{"formula": "NiGaTe2", "sg": "P-3m1", "xc": "r²SCAN+rVV10", "formation energy per atom [eV atom⁻¹]": -0.26}
{"formula": "HfFeCu2", "sg": "R3m, rhombohedral", "xc": "DFT (r2SCAN)", "formation energy per atom [eV atom⁻¹]": -0.09}